First-principles data

Formula & Symmetry & Method & Result \\
\hline
Sr5V3O12F & P63/m & HSE & calculated lowest direct bandgap 5.81 eV; D_calc 4.11 g/cm3; E_hull (compound itself excluded from the hull) -38 meV per atom \\
ScIn4N5 & P3m1 & r²SCAN & formation enthalpy -0.5 eV per atom \\